crystal	space group	case	theory	remark	result
low-cristobalite SiO₂(101) with 4.9 single silanol groups per square nanometre	-	reaction O-Mo(NtBu)2(NMe2)* + H → O-Mo(NtBu)2(NMeCH2)* + H2 (hydrogen abstraction by a radical; following O-H* + Mo(NtBu)2(NMe2)2 → O-Mo(NtBu)2(NMe2)* + HNMe2; the grafted Mo is bonded to one O of the surface), periodic surface cell, 1.63 nm²	r²SCAN+rVV10	-	change in the pre-reaction adsorption energy on including ZPE 0.01 eV; ΔE_ZPE of the overall reaction, from separated reactants to separated products -0.07 eV
wurtzite zinc oxide	P6₃mc	silver hopping between interstitial positions, path: the lowest for long-range travel within one plane, charge +1	DFT-PBEsol	a rival form or path lies close; not checked against measurements	migration volume (positive if pressure raises the barrier) 3.1 Å³; biaxial strain sensitivity of the activation energy for migration, (001) plane, tension positive -34 meV/%; dE_m/dε (uniaxial stress ∥ [100], tensile ε > 0) -9 meV/%
aluminum nitride (AlN)	P6₃mc	As_Al at the (0001) I2 stacking fault, defect charge of 0	PBEsol on r²SCAN geometries	not checked against measurements; a lower structure may be missing	ΔE_seg (site adjacent to the fault plane, nearest position, negative = segregation favored) -0.388 eV
otherwise H-terminated Si(110)	-	reaction SiCl3* + H* → SiCl2* + HCl(g) (elimination from an adsorbed fragment; the group's Cl leaves with the other site's H, and its Si atom bonds to that site) at two bonded surface atoms (Ge-SiCl3 and Ge-H), slab area 1.25 nm² per cell	HSE06-D3(BJ)//r²SCAN+rVV10	not checked against measurements; the saddle may be that of another motion	activation energy Ea 2.60 eV; reverse barrier from the adsorbed products 0.44 eV
diamond (carbon)	-	vanadium hopping between interstitial positions, path: the lowest for long-range travel, charge 0	DFT-HSE06	a rival form or path lies close; the same calculation in r2SCAN missed its lab check	minimum eigenvalue of ΔPij = Pij(saddle) − ⟨Pij(ground state)⟩, averaged over orientations, P being the elastic dipole tensor (positive for expansion) -43.4 eV; middle principal value of the elastic dipole difference between the transition state and the orientational average of the ground state, positive for expansion 24.1 eV; maximum eigenvalue of the elastic dipole difference P_saddle − ⟨Pgs⟩, with ⟨ ⟩ the average over orientations (positive = expansive) 24.1 eV
amorphous phase of InGaZnO₄ (270 K/ps quench)	-	O atom (neighbours Ga at 1.89 Å (which has 4 O), Ga at 1.91 Å (4 O), Ga at 1.98 Å (4 O); 1.68 Å from the defect) at an O vacancy (charge +2; the missing O was bonded to 1 In and 2 Ga; nearest metals Ga at 1.6 Å, Ga at 2.1 Å, In at 2.3 Å, In at 3.3 Å and Zn at 3.6 Å)	DFT-r2SCAN	such values missed their lab check; a learned potential made the glass; includes a lasting rearrangement of the glass	C_Q (e²qQ/h) of ¹⁷O 6.28 MHz; quadrupolar asymmetry parameter ηQ 0.49
amorphous Al₂O₃ with 7.2 OH per 100 Å² of surface	-	reaction [C4H12NSi]* + Mo(C6H6)2 → [C4H12NSi]Mo(C6H6)* + C6H6 at a full inhibitor layer of bis(dimethylamino)dimethylsilane (bound by SiMe2(NMe2)2 + H* → SiC4H12N* + C2H7N; 1.8 per nm²), less one molecule per cell,, simulation cell cross-section 1.11 nm²	optB88-vdW//r²SCAN+rVV10	not checked against measurements; a structure isn't fully relaxed; an unconfirmed saddle; one patch of a glass that a learned potential made; the slab has a lower form	apparent activation energy relative to the separated reactants 1.70 eV
Al(CH₃)₂BrCl* + TiBr₃* → Ti(CH₃)Br₃* + Al(CH₃)BrCl* step on the (110) surface of Al₃Ti with Al termination	-	-	r²SCAN+rVV10//rev-vdW-DF2	the same calculation in rev-vdW-DF2 missed its lab check; may include the slab's own magnetism; the program warned about an electronic state; the saddle is only one stage's, and another may be higher; DFT didn't follow the whole path	activation energy relative to the separately adsorbed reactants 1.01 eV
gaseous RuH2F	-	name: fluorodihydridoruthenium	binary-encounter-Bethe (BEB) theory on Hartree-Fock orbitals with an ωB97M-V threshold	not checked against measurements; Hartree-Fock's electronic state may differ from DFT's; a species has a lower, rearranged form	total electron ionization cross section at 10 eV 0.0657 Å²; total electron ionization cross section at 12 eV 0.314 Å²; total electron ionization cross section at 15 eV 1.01 Å²; total electron ionization cross section at 20 eV 2.53 Å²; total electron ionization cross section at 30 eV 4.70 Å²; total electron ionization cross section at 50 eV 6.48 Å²
gas-phase reaction [GaMe2(NEtMe)]2 → 2 GaMe2(NEtMe)	-	-	a collision-limit estimate on r²SCAN-D4//PBE0-D3(BJ)	not checked against measurements	maximum possible log10 k∞ at 200 °C, k∞ in s⁻¹ 1.5; maximum possible log10 k∞ at 300 °C, k∞ in s⁻¹ 4.9; maximum possible log10 k∞ at 400 °C, k∞ in s⁻¹ 7.2
gaseous Mo(CO)3(CNMe)	-	name: tricarbonyl(methyl isocyanide)molybdenum	ωB97M-V//ωB97X-D3(BJ)	-	C 2p character of the excess-electron orbital in the relaxed anion 48 %; Mo 4d character of the excess-electron orbital in the relaxed anion 17 %; Mo 5s character of the excess-electron orbital in the relaxed anion 8 %; N 2p character of the excess-electron orbital in the relaxed anion 7 %; O 2p character of the excess-electron orbital in the relaxed anion 6 %; fraction of the excess-electron orbital not spanned by the occupied free-atom shells at the anion equilibrium geometry 8 %
(111)-oriented SrF₂ surface	-	reaction Sr(CH3)* + F* + Al(CH3)3(g) → Sr(CH3)2* + AlF(CH3)2(g) at a top Sr atom (originally bonded to 7 F), 1.29 nm^2 surface supercell	ωB97M-V//r²SCAN+rVV10	not checked against measurements	reaction energy of the ligand's uptake 1.03 eV
the gas-phase reaction ZrMe(NMe2)3 → ZrMe(NMe2)2 + NMe2	-	-	a collision-limit estimate on PBE0-D3(BJ)	not checked against measurements	maximum possible log10 k∞ at 200 °C, k∞ in s⁻¹ -19.5; maximum possible log10 k∞ at 300 °C, k∞ in s⁻¹ -12.6; maximum possible log10 k∞ at 400 °C, k∞ in s⁻¹ -7.7
single Al adatom on free-standing monolayer h-BN with a six-atom ring vacancy	-	-	r²SCAN+rVV10	not checked against measurements; the atom falls into the opening, which then holds it; leaving the opening costs more	energy barrier for passing through the monolayer from the landing site 0.00 eV
reaction CH₃* + O* → CH₂* + OH* on the Ru(0001) surface	-	-	optB88-vdW//rev-vdW-DF2	the same calculation in rev-vdW-DF2 missed its lab check	activation energy relative to the separately adsorbed reactants 1.56 eV
oxygen vacancy (V_O) in amorphous gallium zinc oxide with Ga:Zn = 2:1	-	168-atom model no. 6	HSE06 + transition-state theory with r²SCAN prefactors	a learned potential made the glass; not checked against measurements	lg(D / cm² s⁻¹) at 100 °C, Fermi level at EC, with trapping at charge 0 -33.8; lg(D / cm² s⁻¹) at 200 °C, Fermi level at EC, with trapping at charge 0 -26.6; lg(D / cm² s⁻¹) at 300 °C, Fermi level at EC, with trapping at charge 0 -21.8; lg(D / cm² s⁻¹) at 400 °C, Fermi level at EC, with trapping at charge 0 -18.5